First-principles data

According to r2SCAN+rVV10, the reaction MoF6 → MoF5* + F* at a full inhibitor layer of bis(dimethylamino)dimethylsilane (bound by SiMe2(NMe2)2 + H* → SiC4H12N* + C2H7N; 1.8 per nm²) on non-crystalline Al2O3 with 7.2 surface OH groups per square nanometer (1.11 nm² of surface per supercell) (remark: not checked against measurements; from a constrained structure, not a true saddle; one patch of a glass that a learned potential made; other bonds change too; the slab has a lower form; the top may be a constrained point on the way into the layer) has a change in transition-state energy due to the inhibitor (inhibited − uninhibited, most favorable site on each) of 0.64 eV. At the rev-vdW-DF2//r2SCAN+rVV10 level, the reaction WCl4* + H2 → WHCl3* + HCl on amorphous HfO2 surface with 6.7 OH groups per nm² following the reaction WCl5 → WCl4* + Cl* (1.19 nm² of surface per supercell) (remark: not checked against measurements; one patch of a glass that a learned potential made) shows a barrier height measured from the adsorbed state of 1.19 eV, a transition-state energy relative to the separated reactants of 1.17 eV, a ΔE_rxn (separated reactants → adsorbed products) of 0.92 eV, a reaction energy from the separated reactants to the separated products of 1.32 eV and an energy required to desorb the gaseous product of 0.40 eV. At the transition-state theory on r2SCAN+rVV10 level, the reaction O-H* + MoO2Cl2 → O-MoO2Cl* + HCl at a full inhibitor layer of pyridine (bound by pyridine → C5H4N* + H*; 2.0 per nm²), less one molecule per cell, on native oxide of molybdenum, modeled as amorphous MoO3 with 4.1 OH per nm² (1.46 nm² surface unit cell, gas-phase pressure of 10 Pa) (remark: not checked against measurements; a lower path may exist; from a constrained structure, not a true saddle; its electronic state is in doubt; one patch of a glass that a learned potential made; the constraint may raise the top; with estimated vibrations) shows an Arrhenius E_a of the reaction from the adsorbed state at 400 °C of 1.14 eV, a log₁₀ of the Arrhenius prefactor for the surface reaction starting from the adsorbed state, in s⁻¹, at 400 °C of 13.2 and a log10 of the first-order rate constant for reaction of the adsorbed species, in s⁻¹, at 400 °C of 4.7. At the optB88-vdW//r2SCAN+rVV10 level, the reaction MoCl5 → MoCl4* + Cl* at a full inhibitor layer of acetone (bound by acetone → C3H5O* + ½ H2; 3.4 per nm²) on bare TiN(100) (1.78 nm² cell) (remark: not checked against measurements) shows a ΔE_rxn (separated reactants → adsorbed products) of -3.22 eV. At the transition-state theory on rev-vdW-DF2//r2SCAN+rVV10 (no better than guessing on published processes) level, the initial uptake of dicarbonyl(methylcyclopentadienyl)(nitrosyl)molybdenum with no inhibitor on amorphous WO3 with 4.1 OH per nm² (a model of tungsten's native oxide) versus amorphous SiO2 with 4.1 OH per nm² (precursor at 10 Pa) (remark: this method missed its lab check on sticking probabilities; first steps on ideal surfaces, not a film's selectivity; one patch of a glass that a learned potential made; the slab has a lower form; this approach missed its lab check on selectivity; uptake on oxidised W may be too low) shows a log₁₀ of the uptake-rate ratio of oxidized W to SiO2 at 150 °C of 8.9, a log₁₀ of the uptake-rate ratio of oxidized W to SiO2 at 250 °C of 7.1 and a log₁₀ of the uptake-rate ratio of oxidized W to SiO2 at 350 °C of 5.9. At the HSE06-D3(BJ)//r2SCAN+rVV10 level, the reaction Ru(tmm)(CO)3 → Ru(tmm)(CO)2* + CO (Ru(tmm)(CO)3 = tricarbonyl(trimethylenemethane)ruthenium) at a full inhibitor layer of pinacolborane (bound by HBpin + H* → BC6H12O2* + H2; 1.7 per nm²), less one molecule per cell, on amorphous Si3N4 with 4.3×10¹⁴ cm⁻² NH2 and 4.3×10¹⁴ cm⁻² NH (1.16 nm² of surface per supercell) (remark: not checked against measurements; an unconfirmed saddle; its edge-sharing tetrahedra may be unusually reactive; one patch of a glass that a learned potential made; the slab has a lower form) shows a transition-state energy relative to the separated reactants of 0.90 eV, a barrier height measured from the adsorbed state of 1.78 eV and a change in transition-state energy due to the inhibitor (inhibited − uninhibited, most favorable site on each) of 0.06 eV. At the transition-state theory on rev-vdW-DF2//r2SCAN+rVV10 level, tricarbonyl(trimethylenemethane)ruthenium adsorbed on a full inhibitor layer of 1,3-diisopropylimidazol-2-ylidene (bound by IiPr + H* → C9H17N2*; 0.7 per nm²) on non-crystalline SiO2 with 4.1 surface OH groups per square nanometer (1.45 nm² of surface per supercell) (remark: not checked against measurements; one patch of a glass that a learned potential made; the slab has a lower form; with estimated vibrations) shows an Arrhenius desorption activation energy of the intact molecule at 250 °C of 0.49 eV, a log10(k_des/s⁻¹) for molecular desorption at 150 °C of 11.7 and a log10(k_des/s⁻¹) for molecular desorption at 250 °C of 12.8. According to transition-state theory on HSE06-D3(BJ)//r2SCAN+rVV10, H2 adsorbed on hydroxylated monoclinic ZrO2(-111), with 4.5 bridging OH per nm², carrying the product of O-H* + MoOCl4 → O-MoOCl3* + HCl (1.33 nm² surface unit cell, gas-phase pressure of 10 Pa) (remark: not checked against measurements) has a common logarithm of the fraction of sites occupied by the intact molecule at equilibrium at 250 °C, disregarding reactions of -7.8. At the transition-state theory on rev-vdW-DF2//r2SCAN+rVV10 level, the reaction O-H* + HfCl4 → O-HfCl3* + HCl at a full inhibitor layer of aniline (bound by aniline + OH* → C6H6N* + H2O; 3.3 per nm²), less one molecule per cell, on OH-terminated hexagonal La2O3(0001) at a coverage of 10.0 OH nm⁻² (1.20 nm² surface unit cell, gas-phase pressure of 10 Pa) (remark: not checked against measurements; from a constrained structure, not a true saddle; the slab has a lower form; the surface has many forms, and lower ones may exist; the true top may be higher; with estimated vibrations) shows a log10 of the site-normalized net reaction rate in s⁻¹ at 150 °C, with competing channels neglected of 4.2, a log10 of the site-normalized net reaction rate in s⁻¹ at 250 °C, with competing channels neglected of 4.1 and a log10 of the site-normalized net reaction rate in s⁻¹ at 350 °C, with competing channels neglected of 4.1. At the optB88-vdW//r2SCAN+rVV10 level, the reaction O-[C5H13O2Si]* + MoO2Cl2 → O-MoO2Cl* + [C5H13O2Si]Cl at a full inhibitor layer of trimethoxy(propyl)silane (bound by Si(nPr)(OMe)3 + H* → SiC5H13O2* + CH4O; 2.0 per nm²) on amorphous WO3 with 4.1 OH per nm² (a model of tungsten's native oxide) (1.46 nm² cell) (remark: not checked against measurements; an unconfirmed saddle; one patch of a glass that a learned potential made) shows a transition-state energy relative to the separated reactants of 0.96 eV and a barrier height measured from the adsorbed state of 1.71 eV. At the transition-state theory on optB88-vdW//r2SCAN+rVV10 level, the reaction Ru(EtCp)(dmpd) → C14H19Ru* + H* (by C-H scission, on the surface's metal atoms; Ru(EtCp)(dmpd) = (2,4-dimethylpentadienyl)(ethylcyclopentadienyl)ruthenium) on bare cubic TaN(100), distorted (1.54 nm² cell, gas at 10 Pa) (remark: r2SCAN+rVV10 missed its lab check on sticking probabilities; a higher saddle may lie on the way; a structure isn't fully relaxed; crowded by its periodic images; its electronic state is in doubt; other bonds change too; the adsorbed molecule has a nearly broken bond; the ideal slab's distortion is peculiar to this cell) shows an Arrhenius E_a of the reaction from the adsorbed state at 250 °C of 1.56 eV and a log10 of the first-order rate constant for reaction of the adsorbed species, in s⁻¹, at 250 °C of -0.5. According to r2SCAN+rVV10, tetrakis(dimethylamido)molybdenum adsorbed on a full inhibitor layer of butanethiol (bound by BuSH → C4H9S* + ½ H2; 6.1 per nm²), less one molecule per cell, on W (110), bare (1.48 nm² of surface per supercell) (remark: not checked against measurements; the reference layer relaxed to a lower form) has a molecular E_ads, negative for exothermic adsorption of -0.57 eV. According to transition-state theory on r2SCAN+rVV10, bis(ethylcyclopentadienyl)manganese adsorbed on Ru (0001), bare (1.01 nm² surface unit cell, gas-phase pressure of 10 Pa) (remark: crowded by its periodic images; the adsorbed molecule has a nearly broken bond; the gas's spin state is unsure) has a common logarithm of the fraction of sites occupied by the intact molecule at equilibrium at 250 °C, disregarding reactions of 0.0. According to r2SCAN+rVV10, the reaction Ru(tmm)(CO)3 → Ru(tmm)(CO)2* + CO* (Ru(tmm)(CO)3 = tricarbonyl(trimethylenemethane)ruthenium) at a full inhibitor layer of butyl(dimethylamino)dimethylsilane (bound by SiMe2(nBu)(NMe2) → SiC8H20N* + ½ H2; 1.3 per nm²) on Cu (111), bare (1.48 nm² of surface per supercell) (remark: not checked against measurements; the inhibitors move aside, over an unknown barrier) has a ΔE_rxn (separated reactants → adsorbed products) of -0.88 eV. At the r2SCAN+rVV10 level, the reaction [C8H17O3P]H* + MoO2Cl2 → [C8H17O3P]MoOCl2(OH)* at a full inhibitor layer of octylphosphonic acid (bound by OctPO3H2 → PC8H18O3* + ½ H2; 5.9 per nm²), less one molecule per cell, on Mo (110), bare (1.54 nm² of surface per supercell) (remark: not checked against measurements; other bonds change too; the reference layer relaxed to a lower form) shows a ΔE_rxn (separated reactants → adsorbed products) of -0.78 eV. At the transition-state theory on optB88-vdW//r2SCAN+rVV10 level, tetrakis(ethylmethylamido)hafnium adsorbed on OH-terminated wurtzite ZnO(0001) with a bridging hydroxyl density of 5.6 nm⁻² (1.08 nm² surface unit cell, gas-phase pressure of 10 Pa) (remark: not checked against measurements; includes a rearrangement of the surface; the polar slab has an unscreened field) shows a common logarithm of the fraction of sites occupied by the intact molecule at equilibrium at 250 °C, disregarding reactions of 0.0.